1. IrB2 (Pmmn): r2SCAN density of states at the Fermi energy including spin-orbit interaction 0.26 per eV per atom, cohesive energy with SOC 6.37 eV/atom
2. NaNiAlF6 (P42nm): r2SCAN+U calculated direct gap Eg^dir 5.40 eV